With RPBE//rev-vdW-DF2, we obtain for the surface reaction BH3(ads) + F(ads) → BH2(ads) + HF(ads) on Mo(110) (remark: not checked against measurements) an energy of reaction with all species adsorbed separately of 1.27 eV.